Si, substitutional nitrogen dopant adjacent to the carbon interstitial, spin magnetic moments of 0 and 1 μB in charge states +1 and 0, respectively by DFT (r2SCAN) (remark: such energies were too low in their lab check) -> vertical emission energy for radiative electron capture at charge state +1 0.45 eV, Franck-Condon photoionization energy for hole release from charge +1 0.32 eV
C (Fd-3m), Y on C's site, net spin 0 μB at charge +1 and 1 μB at charge 0 by HISS (remark: the spin is unsure; may be a broken-symmetry spin state; such values missed their lab check) -> vertical emission energy for radiative electron capture at charge state +1 4.26 eV, vertical photoionisation energy for electron release from charge state 0 4.51 eV, classical (Franck-Condon) emission energy for radiative hole capture at charge 0 1.51 eV, Franck-Condon photoionization energy for hole release from charge +1 1.75 eV
GaN, cadmium on the gallium site adjacent to magnesium on the gallium site, spin magnetic moments of 1 and 0 μB in charge states -1 and -2, respectively by HISS (remark: the pair isn't bound at some charges; such values missed their lab check) -> vertical emission energy for radiative electron capture at charge state -1 1.90 eV, vertical photoionisation energy for electron release from charge state -2 3.15 eV, classical (Franck-Condon) emission energy for radiative hole capture at charge -2 0.91 eV, Franck-Condon photoionization energy for hole release from charge -1 2.15 eV
sapphire (Al₂O₃), carbon on the oxygen site, spin state with total moment 1 μB for defect charge +5 and 0 μB for defect charge +4, metastable form of the defect at charge +4 by DD-r²SCAN (remark: it has rearranged away from the named sites; one charge is never the lowest (negative U); the same atoms are lower as another defect; an unsure charge correction; such values missed their lab check) -> vertical emission energy for radiative electron capture at charge state +5 5.81 eV, Franck-Condon photoionization energy for hole release from charge +5 4.34 eV